the gas-phase reaction GaCl3(NHMe2) → GaCl3 + HNMe2 was studied in CCSD(T)//PBE0-D3(BJ), where its bond dissociation enthalpy at 298 K equals 161.7 kJ/mol.

Within ωB97M-V//PBE0-D3(BJ), the gas-phase reaction MnCp(CO)2(NCMe) → MnCp(CO)(NCMe) + CO (NCMe: acetonitrile) (remark: this method missed its lab check; unsure, as CCSD(T) disagrees) is found to have a bond dissociation enthalpy at 298 K of 140.9 kJ/mol, a Gibbs energy of reaction at 298 K and 1 bar of 85 kJ/mol, a Gibbs energy of reaction at 500 K and 1 bar of 47 kJ/mol and a Gibbs energy of reaction at 700 K and 1 bar of 9 kJ/mol.